## diamond cubic Si [Fd-3m], interstitial Pt, charge +1, spin 1/2, about C2h symmetry, nucleus: Si with 4 Si at 2.32 to 2.36 Å, 2.32 Å from the atom with the most spin, mean of 2 alike
hybrid DFT (HSE06) results
remark: probably depends on the cell's size; the isotropic part lacks core polarization
isotropic ²⁹Si hyperfine coupling a: 4.53 MHz
axial ²⁹Si hyperfine coupling b (A∥ = a + 2b): -0.76 MHz